First-principles data

Formula	System	Theory	Remark	Base-10 logarithm of the equilibrium fractional coverage of the intact adsorbate at 250 °C, without reactions
TiN (100), bare	tricarbonyl(trimethylenemethane)ruthenium adsorbed on a full inhibitor layer of 1,3-dimethylimidazol-2-ylidene (bound by IMe → C5H7N2* + ½ H2; 3.4 per nm²), less one molecule per cell,, 1.78 nm² supercell, gas pressure 10 Pa	transition-state theory on rev-vdW-DF2//r²SCAN+rVV10	not checked against measurements; with estimated vibrations	-9.2
amorphous HfO$_{2}$ with 6.7 OH/nm²	HfCl4 adsorbed on a full inhibitor layer of methanethiol (bound by MeSH + OH* → CH3S* + H2O; 3.3 per nm²), 1.19 nm² supercell, gas pressure 10 Pa	transition-state theory on HSE06-D3(BJ)//r²SCAN+rVV10	not checked against measurements; one patch of a glass that a learned potential made; with estimated vibrations	0.0
amorphous SiO$_{2}$ with a methylated surface, used as a model of SiOCH, having 2.8 Si-CH$_{3}$ and 1.4 OH per square nanometer	Si(NCO)4 adsorbed, 1.45 nm² supercell, gas pressure 10 Pa	transition-state theory on rev-vdW-DF2//r²SCAN+rVV10	not checked against measurements; one patch of a glass that a learned potential made; the slab may have a lower form	-9.5
clean Cu(111)	(cyclopentadienyl)tris(dimethylamido)hafnium adsorbed on a full inhibitor layer of thiophene (bound by thiophene → C4H3S* + ½ H2; 4.7 per nm²), 1.48 nm² supercell, gas pressure 10 Pa	transition-state theory on rev-vdW-DF2//r²SCAN+rVV10	not checked against measurements; with estimated vibrations	-10.8
bare W(110)	(cyclopentadienyl)tris(dimethylamido)hafnium adsorbed on a full inhibitor layer of aniline (bound by aniline → C6H6N* + ½ H2; 2.7 per nm²), 1.48 nm² cell, gas at 10 Pa	transition-state theory on optB88-vdW//r²SCAN+rVV10	not checked against measurements; with estimated vibrations	-5.3